SCAN run on Ga3InN3Sb in P3m1, +2% biaxial strain in the (0001) plane finished: near-Fermi-level density of states (DOS, window half-width ≈ 0.2 eV) = 0.152 states/eV per atom
DFT-PBEsol run on Au2Mn in I4/mmm, -1.5% biaxial strain in the (001) plane finished: near-Fermi-level density of states (DOS, window half-width ≈ 0.2 eV) = 0.303 states/eV per atom, Fermi velocity averaged over the Fermi surface = 8.344 10⁵ m/s, degree of spin polarisation around E_F = 1.14 %, maximum local spin moment = 3.703 μ_B, elastic strain energy = 3.345 meV atom⁻¹, average in-plane stress (σ_xx + σ_yy)/2 (tensile > 0) = -2.089 GPa; vs experiment: unstrained Au2Mn (CaC2 type, I4/mmm): ordered moment = 3 μB (for Mn)
DFT-PBEsol run on CoAlRuTa in Pmmm, on the lattice of TaRuIrCo finished: near-Fermi-level density of states (DOS, window half-width ≈ 0.2 eV) = 0.891 states/eV per atom, Fermi velocity averaged over the Fermi surface = 3.103 10⁵ m/s, maximum local spin moment = 0.002 μ_B
DFT-PBE run on SnSiGe2 in P-4m2, +0.75% biaxial strain in the (100) plane finished: near-Fermi-level density of states (DOS, window half-width ≈ 0.2 eV) = 0.031 states/eV per atom, elastic strain energy = 1.030 meV atom⁻¹, average in-plane stress (σ_xx + σ_yy)/2 (tensile > 0) = 0.918 GPa
DFT (LDA) run on GeBiSbTe4 in R3m, +1.6% biaxial strain in the (0001) plane, other dimensions held finished: near-Fermi-level density of states (DOS, window half-width ≈ 0.2 eV) = 0.168 states/eV per atom
DFT-PBEsol run on Ga3AsBi2 in Imm2 finished: near-Fermi-level density of states (DOS, window half-width ≈ 0.2 eV) = 0.071 states/eV per atom
DFT-PBEsol run on ordered In0.5Ga0.5N in P4/mmm (remark: doubtful) finished: near-Fermi-level density of states (DOS, window half-width ≈ 0.2 eV) = 0.106 states/eV per atom
WC run on NiPtIr2Si4 in Pm, on the lattice of Co2PtNiSi4 (remark: doubtful: the k-mesh, or the interpolation on it, may be too coarse) finished: near-Fermi-level density of states (DOS, window half-width ≈ 0.2 eV) = 0.222 states/eV per atom